First-principles data

When bulk InP (F-43m) is measured, the band gap is 1.34 eV (298 K). The (110) surface plane of ZB InP (10.5 Å thick film) was studied in RPBE+D3(BJ), where its computed band-gap energy equals 1.1 eV.